Within PBEsol + Landauer transport, the fcc iridium (111) junction with a 7-atomic-plane N-terminated rock-salt TaN(111) liner (stack listed bottom to top, 4:3:4 surface unit cells, maximum strain 0.7%, twist between close-packed rows of successive crystals 30° then 30°, leads aligned) (remark: the same calculation in r2SCAN missed its lab check on sharp joins of pure metals; an idealized interface; a layer is distorted or partly rebuilt) is found to have a RA product of 28.7 fΩ m², an electron reflection coefficient R (mean) of 98.2 % and an areal Landauer conductance of 0.03427 ×10¹⁵ S/m².